DFT results

* monoclinic HfO2 in P21/c, Ca on Hf's site next to Zr on Hf's site, charge -1, spin 1/2, about C1 symmetry, nucleus: Hf with 7 O at 2.03 to 2.27 Å, 3.99 Å from the atom with the most spin: r2SCAN on HSE06 geometries (remark: this charge is never the stable one; the isotropic part lacks core polarization) ¹⁷⁷Hf isotropic hyperfine parameter a_iso 5.61 MHz, ¹⁷⁷Hf dipolar HFC A_dip (A∥ = A_iso + 2A_dip) 3.67 MHz
* hafnium(IV) silicate (HfSiO4) in I4_1/amd, Al_Si-Ti_Hf complex, charge +1, spin 1, about C1 symmetry, nucleus: Hf with 8 O at 2.05 to 2.29 Å, 2.2 Å from the atom with the most spin: PBEsol on HSE06 geometries (remark: hardly checked against measurements for such a metal; the isotropic part lacks core polarization) ¹⁷⁷Hf isotropic hyperfine parameter a_iso -4.95 MHz, ¹⁷⁷Hf dipolar HFC A_dip (A∥ = A_iso + 2A_dip) -0.19 MHz
* ordered Hf0.5Zr0.5O2 in Pc, La_Hf-Sc_Hf complex, polar orthorhombic phase, Hf and Zr in alternate (001) planes, charge -1, spin 1/2, about C1 symmetry, nucleus: Hf with 7 O at 2.05 to 2.20 Å, 3.12 Å from the atom with the most spin: PBEsol on HSE06 geometries (remark: this charge is never the stable one; the isotropic part lacks core polarization) ¹⁷⁷Hf isotropic hyperfine parameter a_iso -7.96 MHz, ¹⁷⁷Hf dipolar HFC A_dip (A∥ = A_iso + 2A_dip) -0.24 MHz